First-principles data

Rb2CaZnF6 (space group Fm-3m), Br substituting for F, 1 in 24 / DFT (PBEsol) / substitution energy 3.35 eV
Co-Ni compound Co$_3$Ni (space group I4/mmm, no. 139), zinc at the cobalt position ($\mathrm{Zn_{Co}}$) (site 2 of 2), 1/24 substitution / r2SCAN+rVV10 (remark: doubtful: it includes the strain energy of another functional's geometry) / substitution energy 0.16 eV
Mo2VSnS8 (space group P3m1), Bi substituting for Mo (site 1 of 2), 1 in 6 / r2SCAN+rVV10 / substitution energy 4.54 eV
Mg-Y-Ag compound Mg$_6$YAg$_4$ (space group P-6m2, no. 187), lithium at the magnesium position ($\mathrm{Li_{Mg}}$) (13-fold site), 1/18 substitution / DFT (r2SCAN) / substitution energy 0.08 eV
stannite copper zinc germanium selenide (space group I-42m, no. 121), antimony at the zinc position ($\mathrm{Sb_{Zn}}$), 1/4 substitution / DFT (PBEsol) (remark: doubtful: it includes the strain energy of another functional's geometry) / substitution energy 2.00 eV
PtS$_2$Se$_2$Ta (space group P3m1, no. 156), niobium at the tantalum position ($\mathrm{Nb_{Ta}}$), 1/4 substitution / hybrid DFT (HSE06) (remark: doubtful: it includes the strain energy of another functional's geometry) / substitution energy -0.04 eV
hexagonal magnesium diboride, sodium at the magnesium position ($\mathrm{Na_{Mg}}$), 1/8 substitution / N12 / substitution energy 2.14 eV
cadmium oxalate (space group P2$_1$/c, no. 14), boron at the carbon position ($\mathrm{B_{C}}$), 1/8 substitution / hybrid DFT (HSE06) / substitution energy -0.34 eV
In6PAs5 (space group R3), Ge substituting for As (site 2 of 3), 1 in 20 / MACE-MPA-0 (machine-learned potential) / substitution energy 0.84 eV
Sc-Zr-Pd compound Sc$_3$ZrPd$_{12}$ (space group P4/mmm, no. 123), titanium at the scandium position ($\mathrm{Ti_{Sc}}$) (site 2 of 2), 1/6 substitution / DFT (r2SCAN) / substitution energy 0.77 eV
Pb2SSe (space group Pm), P substituting for S (site 1 of 3), 1 in 12 / hybrid DFT (HSE06) (remark: doubtful) / substitution energy 1.77 eV
hexagonal InGaO3 (space group P63/mmc), Co substituting for Ga, 1 in 8 / DFT (r2SCAN) / substitution energy 3.00 eV